Calculated properties

crystal & space group & theory & energy of formation [eV/atom] \\
\hline
triclinic Mg$_3$O$_2$(SeO$_3$) & P-1 & r²SCAN+rVV10 & -2.29 \\
Li12Zn7CrSi4O24 & Pm & r²SCAN & -2.29 \\
orthorhombic LuB$_3$O$_6$ & Ibam & r²SCAN & -2.92 \\
K12Ga5Ge7H41 & Pm & r²SCAN & -0.22 \\